Computed values

Compound  System  Theory  Remark  Result
am-SiO2 with a surface OH concentration of 4.1 per nm²  C atom (in a molecule with no bond to the surface; bonded to 3 H and Hf) of intact adsorbed Hf(MeCp)2Me(OMe), coverage = 0.69/nm2  r2SCAN+rVV10  one small patch, and a learned potential made the glass; the surface is metastable, as it has a lower form  shortest C–H bond length 1.09 Å; longest C-H bond distance 1.10 Å; d(C–Hf) 2.24 Å; height above the topmost non-hydrogen atom of the adsorbate-free surface 3.1 Å
AlH2 surface species on a RuAl(100) slab with aluminum termination  -  optB88-vdW//rev-vdW-DF2  the same calculation in rev-vdW-DF2 missed its lab check  ΔEf vs. Al(s) and H2(g) -0.59 eV
the aqueous conversion of [Cu(C3H3NS)(H2O)3]⁺ (distorted tetrahedral, singlet, ligand bound by 1 ring N) to [Cu(C3H3NS)(H2O)2]⁺ (T-shaped, singlet, ligand bound by 1 ring N)  balanced by liquid water; ligand, in any protonation state: thiazole  r2SCAN-D4/SMD//B3LYP-D4 with no outer waters  not checked against measurements  ΔG° at 25 °C -2.7 kJ/mol
gas-phase reaction HfPhCl3 → HfCl3 + Ph  -  r2SCAN-D4//PBE0-D3(BJ)  not checked against measurements  BDE_298 340.6 kJ/mol